Computed values

formula & symmetry & case & method & remark & result & measured \\
\hline
TaNbN2 & Pm & uniaxial strain ε = +2% along [100] & DFT-PBEsol & - & density of states within about 0.4 eV of the Fermi level 0.133 states/eV per atom; energy relative to the unstrained cell 5.867 meV/atom; uniaxial stress, positive in tension 8.488 GPa & - \\
Nb2WMoSe8 & Pmm2 & -1.5% uniaxial strain along [001] & DFT-PBE & doubtful: the average over energy may be far from the value at the Fermi level itself, and can even change the other way & density of states within about 0.4 eV of the Fermi level 0.468 states/eV per atom & - \\
Hf3Zr3TiN7 & I4mm & -2.4% (100) biaxial strain & DFT-PBE & - & density of states within about 0.4 eV of the Fermi level 0.335 states/eV per atom; energy relative to the unstrained cell 23.51 meV/atom; mean in-plane stress, positive in tension -13.72 GPa & - \\
Sn4S3Se4Te & P3m1 & uniaxial strain ε = +1.5% along [0001] & rev-vdW-DF2 & - & density of states within about 0.4 eV of the Fermi level 0.191 states/eV per atom; energy relative to the unstrained cell 0.416 meV/atom; uniaxial stress, positive in tension 0.363 GPa & - \\
Nb2S3Se & P-6m2 & P-6m2 site ordering, fraction of unlike pairs = 20% & GFN1-xTB (tight binding) & - & density of states within about 0.4 eV of the Fermi level 1.022 states/eV per atom; energy relative to the P-6m2 order with 15% unlike pairs 16.06 meV/atom & - \\
Sb4TeSe & P-3m1 & lattice parameters set to Bi4TeSe values & DFT-PBE & doubtful & density of states within about 0.4 eV of the Fermi level 0.472 states/eV per atom & - \\
YAlBN3 & P-3m1 & - & DFT (LDA) & - & density of states within about 0.4 eV of the Fermi level 0.284 states/eV per atom & - \\
TaNbS5 & Imma & - & PW91 & doubtful: the average over energy may be far from the value at the Fermi level itself, and can even change the other way & density of states within about 0.4 eV of the Fermi level 0.421 states/eV per atom & - \\
ReMoO6 & Cmmm & - & DFT-PBE & doubtful & density of states within about 0.4 eV of the Fermi level 0.223 states/eV per atom & - \\
La2Pd2ZnSn & Pc & -2.4% (100) biaxial strain & RPBE & - & density of states within about 0.4 eV of the Fermi level 0.690 states/eV per atom & - \\
SrCaNi5Zn5 & Cmm2 & uniaxial strain ε = +3% along [100] & TPSS & - & density of states within about 0.4 eV of the Fermi level 0.549 states/eV per atom; energy relative to the unstrained cell 2.307 meV/atom; uniaxial stress, positive in tension 3.165 GPa & - \\
FePt3 & P4/mmm & +2.25% (001) biaxial strain & DFT-PBE & - & density of states within about 0.4 eV of the Fermi level 0.953 states/eV per atom; largest spin moment on one atom 3.270 μB & unstrained FePt3 (Pm-3m): ordered moment = 3.3 μB (for Fe) \\